Fe-Rh-Pd compound Fe4Rh4Pd5 (space group I4/m, tetragonal) by r²SCAN -> product of resistivity and electron mean free path along the least favourable axis 14.3 ×10⁻¹⁶ Ω m², degree of spin polarization of the current 60 %
Y-Ni-In compound YNi2In5 (space group Immm, orthorhombic) by r²SCAN -> product of resistivity and electron mean free path along the least favourable axis 20.3 ×10⁻¹⁶ Ω m²
La4Mg7Sn6 (space group C2/m) by r²SCAN -> product of resistivity and electron mean free path along the least favourable axis 71.1 ×10⁻¹⁶ Ω m², degree of spin polarization of the current 5 %
La3NiCu2 (space group Pnma) by r²SCAN -> product of resistivity and electron mean free path along the least favourable axis 32.6 ×10⁻¹⁶ Ω m²
Sc5MgRh4 (space group P4/mmm) by r²SCAN -> product of resistivity and electron mean free path along the least favourable axis 22.7 ×10⁻¹⁶ Ω m²
Zn-Ga-Al compound ZnGa3Al12 (space group P4/mmm, tetragonal) by r²SCAN -> product of resistivity and electron mean free path along the least favourable axis 6.63 ×10⁻¹⁶ Ω m²
Ca-Cu-Al compound Ca4Cu2Al3 (space group C2/m, monoclinic) by r²SCAN -> product of resistivity and electron mean free path along the least favourable axis 29.4 ×10⁻¹⁶ Ω m²
Y-Pd-Sn compound Y3PdSn3 (space group C2/m, monoclinic) by r²SCAN -> product of resistivity and electron mean free path along the least favourable axis 36.7 ×10⁻¹⁶ Ω m²